compound; space group; functional; remark; site magnetic moment (max.) [μ_B]; magnetisation μ0M [T]; abs((N_↑ − N_↓)/(N_↑ + N_↓)) at EF [%]; energy of the lowest non-ferromagnetic order relative to the ferromagnetic state [meV per magnetic atom]
Ta4FeGe; P4/mcc, tetragonal; DFT-r2SCAN; -; 1.46; 0.00; 0.0; -16
CeMgHg2; Fm-3m, cubic; DFT-r2SCAN; the magnetic order is undecided; 1.01; 0.12; 28; 0.0